Calculated properties

LaCrSi2 [Cmcm, No. 63] was studied in r2SCAN (remark: not the ground state), where its volumetric mass density equals 5.206 g/cc, its mean nearest-neighbor separation equals 2.631 Å, its a equals 4.275 Å, its b equals 17.84 Å, its cell length c equals 4.133 Å and its average Cr-site bond length (4 nearest neighbors) equals 2.490 Å.

Within PBEsol, MoW2Mn6Pt3 [C2/m, No. 12] is found to have a volumetric mass density of 14.79 g/cc, a mean nearest-neighbor separation of 2.605 Å, an a of 8.949 Å, a b of 5.369 Å, a cell length c of 6.454 Å and a β (conventional cell) of 93.17 °.

MgSrPdAg [R3m] was studied in r2SCAN, where its volumetric mass density equals 5.499 g/cc, its mean nearest-neighbor separation equals 2.827 Å, its a equals 4.620 Å, its cell length c equals 15.98 Å and its average Sr-site bond length (14 nearest neighbors) equals 3.537 Å.

Cu6BSn2 [Fm-3m, No. 225] was studied in r2SCAN, where its volumetric mass density equals 8.513 g/cc, its mean nearest-neighbor separation equals 2.227 Å, its a equals 7.890 Å and its first-shell ⟨d⟩ at the Cu site equals 2.066 Å.

CdCuOS [P4/nmm, No. 129] was studied in PBEsol, where its volumetric mass density equals 5.892 g/cc, its mean nearest-neighbor separation equals 2.277 Å, its a equals 3.769 Å, its cell length c equals 8.888 Å and its average Cu-site bond length (4 nearest neighbors) equals 1.935 Å.

Within PBEsol, YbCo2 [Fd-3m, No. 227] is found to have a volumetric mass density of 11.25 g/cc.

La2Ni4AsPN2 [Amm2, No. 38] was studied in r2SCAN, where its volumetric mass density equals 7.593 g/cc, its mean nearest-neighbor separation equals 2.165 Å, its a equals 6.848 Å, its b equals 3.668 Å, its cell length c equals 11.26 Å and its mean interatomic distance between arsenic and its 6 nearest neighbouring atoms equals 2.409 Å.

Within r2SCAN, LaSb2B2N [I4/mmm, No. 139] is found to have a volumetric mass density of 6.206 g/cc, a mean nearest-neighbor separation of 2.078 Å, an a of 5.012 Å, a cell length c of 8.905 Å and an average Sb-site bond length (4 nearest neighbors) of 2.654 Å.